compound, symmetry, case, theory, remark, result
surface step CHC* → CH* + C* over Al/Cu-terminated θ-CuAl2(101), -, -, r2SCAN+rVV10//rev-vdW-DF2, not checked against measurements; the surface itself rearranges, "surface reaction energy ΔE, each adsorbate in its own cell 0.51 eV"
NiSi, Pnma, "interstitial I, kick-out configuration with I on the Si site, in equilibrium with 1 bar HI and 1 bar H2, provided no compound precipitates", DFT-r2SCAN, "not checked against measurements; the lowest interstitial has a host atom off its site, which may take a high barrier to reach; the small cell strains the interstitial, raising its energy", "log₁₀ c_eq (dissolved I atoms per host atom, T = 100 °C) -100.1; log₁₀ c_eq (dissolved I atoms per host atom, T = 400 °C) -57.9; log₁₀ c_eq (dissolved I atoms per host atom, T = 800 °C) -38.2"
cubic BN (F-43m) with C on 1.56% of the N sites (1.3×10²¹ cm⁻³), -, "periodic array of neutral dopants, at the undoped r2SCAN lattice, site symmetry 3m, no spin-orbit coupling", HSE06 on r2SCAN geometries, "not checked against measurements; another form is close in energy, and other methods may prefer it", "computed average minority-spin in-gap impurity band energy relative to the VBM 1.27 eV; computed onset of the impurity band in the gap (minority spin, VBM set to zero) 0.98 eV; computed upper edge of the minority-spin impurity band in the gap, measured from the valence band maximum 1.50 eV; occupied fraction of the minority-spin impurity band in the gap 0.0 %; fraction of the minority-spin in-gap impurity band localized on C 28 %; percentage of the dopant-induced minority-spin band in the gap residing on the atoms next to carbon 22 %"
RuCp2 adsorbed on Ru(10-15) precovered with 8.9 CO per nm², -, 1.69 nm² cell, rev-vdW-DF2, "an adsorbate's ring lies on the surface, and has nearly left its metal", Bader net charge Q_ads 0.05 e; ΔΦ_ads -1.02 eV; highest harmonic wavenumber of the adsorbate 3164 cm^-1
Mo3Si, Pm-3n, substitutional Hf impurity at the Si site, RPBE on r2SCAN geometries, not checked against measurements, "Hf impurity formation energy, referenced to bulk Hf and bulk Si 2.13 eV"
gaseous ZnCl(OCH2CF3), -, "name: chloro(2,2,2-trifluoroethoxo)zinc", G0W0@ωB97X-D3(BJ)//ωB97X-D3(BJ), not checked against measurements, "IE of occupied level 2, numbered from the top with degenerate levels merged 11.6 eV; IE of occupied level 3, numbered from the top with degenerate levels merged 11.9 eV; IE of occupied level 4, numbered from the top with degenerate levels merged 11.9 eV; IE of occupied level 5, numbered from the top with degenerate levels merged 13.3 eV; IE of occupied level 6, numbered from the top with degenerate levels merged 14.9 eV; IE of occupied level 7, numbered from the top with degenerate levels merged 15.6 eV"
pristine C54 TiSi2(001), -, "surface Si atom (bonded to 4 Ti and 3 Si, and to N of the adsorbate; 0.1 Å below the adsorbate-free surface's top heavy atom) beside intact adsorbed NH, adsorption density 0.64 nm⁻²", r2SCAN+rVV10, "the thin slab distorts; the surface is metastable, as it has a lower form", minimum Si–Ti bond length 2.51 Å; Si-Ti bond length (max) 2.92 Å; shortest Si–Si bond 2.58 Å; largest bonded Si–Si distance 2.60 Å; bond length between surface Si and adsorbate N 1.83 Å
InP, F-43m, "ordered alloy with Bi substituting for 1 of 8 P atoms, charge-neutral In8P7Bi cell with F-43m symmetry, sheared on the (111) plane in the [11-2] direction, remaining stresses relaxed to zero", RPBE, -, Cauchy shear stress at 1.4% shear strain 0.29 GPa; Cauchy shear stress at 3.5% shear strain 0.71 GPa; Cauchy shear stress at 7% shear strain 1.34 GPa; Cauchy shear stress at 10.5% shear strain 1.89 GPa; Cauchy shear stress at 14% shear strain 2.34 GPa; Cauchy shear stress at 17.5% shear strain 2.71 GPa
Si2N2O in non-crystalline form, -, "reaction Si-N + CH3OH → Si-OCH3 + H-N of one molecule with one Si-N bond, N bound to 3 Si is displaced from Si with 1 O and 3 N ligands, at a single representative 1.69 Å bond forming Si–N–Si angles of 90° and 156°", r2SCAN+rVV10, not checked against measurements; a learned potential made the glass; other bonds change too, insertion energy of the intact molecule from the gas phase to a site beside the bond in the empty glass 1.48 eV
wurtzite GaN, P63mc, "Fe-vacancy pair (Fe_Ga–V_Ga), total magnetization (μB): 5 for q = -1, 6 for q = -2", DFT-HSE06, may be a broken-symmetry spin state; the spin is unsure, (−/2−) charge transition level above the VBM 1.81 eV; (−/2−) charge transition level below the CBM 1.40 eV
zinc-blende GaSb, F-43m, "Si on Sb's site next to a vacancy of Sb, charge +2, Cs symmetry, local vibrational mode: the 2nd highest of 3", DFT-r2SCAN, -, "harmonic frequency ω 367 cm^-1; harmonic vibrational frequency (64-site supercell, single k-point) 362 cm^-1; wavenumber ν̃ in the harmonic approximation (Si-30 replacing Si-28 on the defect's Si site) 357 cm^-1"
gas-phase reaction Hf(OMe)3(OEt) → Hf(OMe)3 + OEt, -, -, a collision-limit estimate on r2SCAN-D4//PBE0-D3(BJ), not checked against measurements, "log10(k∞,max/s⁻¹) at 200 °C -30.7; log10(k∞,max/s⁻¹) at 300 °C -21.8; log10(k∞,max/s⁻¹) at 400 °C -15.5"
hydroxylated monoclinic HfO2(-111) slab carrying 2.3 bridging and 2.3 terminal OH groups per square nanometer, -, "band of the antisymmetric C-H stretch of CH2 bonded to Al and C (mixed with the antisymmetric C-H stretch of CH3 bonded to C; one mode per cell) at the reacting site after the step O-H* + AlEt3 → O-AlEt2* + C2H6, supercell cross-section 1.3 nm²", rev-vdW-DF2, such values missed their lab check in r2SCAN+rVV10; the product may have lower forms, harmonic frequency ω 2931 cm^-1
hexagonal wurtzite Al0.67Sc0.33N(0001) slab between the Ti-terminated (111) surfaces of two TiN electrodes shorted together, -, "8 cation planes thick, ordered alloy with zigzag chains of the rarer cation, rock-salt TiN strained to fit the film, abrupt single-domain model, with Hf in place of all the outermost cations at its top interface, polarized toward the top interface, planes counted from the interface that the polarization points away from", r2SCAN+rVV10, not checked against measurements; the electrode is strained by up to 5.6%, average Bader charge of the cations in cation plane 1 2.14 e; average Bader charge of the cations in cation plane 2 2.23 e; average Bader charge of the cations in cation plane 3 2.23 e; average Bader charge of the cations in cation plane 4 2.23 e; average Bader charge of the cations in cation plane 5 2.23 e; average Bader charge of the cations in cation plane 6 2.22 e
bare RuO2(110), -, "ordered monolayer of the carboxylic acid C19H38O2 (R-COOH → RCOO* + H*, R = octadecyl, H* on a surface anion), 5.1 molecules per nm², 2 per cell", rev-vdW-DF2, "r2SCAN+rVV10's magnetism here may be an artefact; not every molecule is bonded to the surface; protons moved, so the layer isn't quite the equation's product; without spin, though the layer may be magnetic", "number of gauche defects in the tails 0 per cell; avg. no. of bonds to substrate 1 per molecule; avg. bond length, adsorbate O to substrate Ru 2.08 Å"
ordered inverse spinel SnZn2O4, P4122, substitutional C impurity at the Sn site, DFT-r2SCAN, this charge state isn't settled, "d_NN(C–O) at q = +4 1.28 Å; C displacement from the ideal lattice site, charge state +4 1.30 Å; d_NN(C–O) at q = +2 1.28 Å; C displacement from the ideal lattice site, charge state +2 1.14 Å; d_NN(C–O) at q = +1 1.28 Å; C displacement from the ideal lattice site, charge state +1 1.18 Å"